| Crystal | Space group | System | Theory | Remark | Result |
|---|---|---|---|---|---|
| Cd<sub>3</sub>ZnS<sub>4</sub> | P-43m | - | r2SCAN meta-GGA | - | single-axis rms displacement u<sub>rms</sub> (Cd, 0 K) 0.046 Å; single-axis rms displacement u<sub>rms</sub> (Zn, 0 K) 0.049 Å; single-axis rms displacement u<sub>rms</sub> (S, 0 K) 0.052 Å |
| Ba<sub>5</sub>TeSe<sub>4</sub> | Immm | - | r²SCAN+rVV10 | - | phonon free energy at 50 K 16 meV atom⁻¹; phonon free energy at 100 K 9 meV atom⁻¹; phonon free energy at 200 K -22 meV atom⁻¹; phonon free energy at 298 K -64 meV atom⁻¹; phonon free energy at 600 K -239 meV atom⁻¹; phonon free energy at 1000 K -531 meV atom⁻¹ |
| Mo<sub>2</sub>RhPt | Pmm2 | - | r2SCAN meta-GGA | - | Drude plasma energy 6.0 eV; Fermi-surface rms of the electron group velocity 0.62 ×10⁶ m/s; spin-summed density of states at the Fermi energy 0.53 per eV per atom; λ 0.37; electron-phonon coupling parameter for transport 0.39; median phonon energy weighted by α_tr²F(ω)/ω 22 meV |
| Y<sub>3</sub>InO<sub>6</sub> | Cmc2<sub>1</sub> | at 600 K | r2SCAN meta-GGA | - | 100 × F<sub>cubic</sub>/F<sub>harmonic</sub> at classical thermal displacements 23; four-phonon percentage of the total scattering rate of heat-carrying phonons 16; percentage of lattice thermal conductivity from wave-like tunnelling 34 |
| Bi<sub>3</sub>In<sub>3</sub>S<sub>8</sub> | R-3m | - | r²SCAN with spin–orbit coupling | The undoped crystal's own electrons and holes change the coefficient by 10 μV/K or more up to 10²¹ per cm³ at 300 K, up to 10²¹ at 600 K and up to 10²¹ at 900 K, and the second set's often at heavier doping and lower temperature too. Those values, of which some even have their sign reversed, hang on the overlap, and on giving electrons and holes the same relaxation time. r2SCAN can close a real gap. HSE06 gives these bands no gap | S<sub>undoped</sub>(300 K) -3 μV K⁻¹; S<sub>undoped</sub>(600 K) -4 μV K⁻¹; S<sub>undoped</sub>(900 K) -6 μV K⁻¹ |
| NdB3O6 | C2/c | at 300 K | r2SCAN meta-GGA | - | median velocity of phonons carrying heat along the worst-conducting direction 2.5 km/s; median lifetime of heat-carrying phonons along the direction of lowest thermal conductivity 6.4 ps |
| Ag<sub>2</sub>FeGaO<sub>4</sub> | P-3m1 | at 300 K | r²SCAN+U | - | lattice heat conductivity 22 W m-1 K-1; monoisotopic lattice thermal conductivity 22 W m-1 K-1; lattice thermal conductivity including grain-boundary scattering (100 nm grains) 13 W m-1 K-1; phonon thermal diffusivity D<sub>ph</sub> 8.0 mm²/s; ρc_v 2.72 MJ/(m³ K); mode-heat-capacity-weighted average anharmonic linewidth as a percentage of frequency 1.6 |
| MgZn<sub>2</sub>TeO<sub>6</sub> | C2/c | at 600 K | r2SCAN meta-GGA | - | median free path of the heat carriers 51 nm; median group speed of heat-conducting phonon modes 3.2 km/s; median phonon scattering time for heat-carrying modes 14 ps |